Computed values

Formula & Symmetry & Functional & Enthalpy of formation [eV atom⁻¹] \\
\hline
tetragonal LaIr$_{2}$AsSi & I4mm, #107 & PET-OMat-S (machine-learned potential) & -0.88 \\